Computed values

| Compound | Case | Theory | Remark | Result |
|---|---|---|---|---|
| splitting of surface-bound HI into hydrogen and iodine adatoms on the (111) face of iridium already carrying 2.9 CH2CHCH2 per square nanometer | slab cell with a surface area of 1.03 nm² | harmonic transition-state theory on r²SCAN+rVV10//rev-vdW-DF2 | the same calculation in rev-vdW-DF2 missed its lab check on clean surfaces' barriers; any barrier to entering the layer is left out; no saddle, as the path falls straight to the products | log10(reaction probability per collision from the gas) at 300 °C, site blocking by the layer ignored 0.0 |
| hafnon (HfSiO4) | Si–Si defect pair (SiHf–SiHf), charge +2, C1 symmetry, local vibrational mode: the 3rd highest of 4 found about its light atoms, in a phonon gap | RPBE at r²SCAN's lattice | its lab check passed, but had no case like this; further local modes may be missing | harmonic vibrational frequency 725 cm^-1 |
| the reaction Al(N(CH3)2)2I* → Al(N(CH3)2)2* + I* on Al-terminated D023-ZrAl3(110) | - | optB88-vdW//rev-vdW-DF2 | this method puts whole depositions too far uphill | reaction energy at infinite separation of the adsorbed species -0.03 eV |
| zero-bias MIM junction of FE Hf0.5Zr0.5O2(001) (Pca2_1) with Mo(110) on both sides | 8 cation planes thick, ordered alloy, bcc Mo strained to fit the film, abrupt single-domain model, polarization counted from cubic fluorite, with Mo in place of all the outermost cations and 1 O added for each outermost cation at its top interface, at the top electrode | RPBE on r²SCAN+rVV10 geometries | the same calculation in r2SCAN+rVV10 missed its lab check; sensitive to spin; includes any change in the interface's bonding | switching-induced shift of the electron injection barrier (P away from minus toward the electrode) 0.33 eV |